DFT results

[PBEsol] Cd4AsPCl2 (space group P1) (remark: doubtful: the gap is so narrow that the bands may be inverted): hole effective mass mh* harmonically averaged over directions = 0.202 m0
[PBE+D3(BJ)] rhombohedral ordered MgSn₀.₅Ge₀.₅O₃ (space group R3): hole effective mass mh* harmonically averaged over directions = 2.124 m0
[LDA] hexagonal RbScO₂ (space group P6₃/mmc), (0001) biaxial strain, ε = -4.5%: hole effective mass mh* harmonically averaged over directions = 1.191 m0, E_strained − E_unstrained = 56.74 meV per atom, mean in-plane normal stress in the tension-positive convention = -15.84 GPa
[mBJ] monoclinic ordered Ga₀.₅In₁.₅O₃ (space group Pm), +3% uniaxial strain parallel to [100] (remark: doubtful): hole effective mass mh* harmonically averaged over directions = 2.259 m0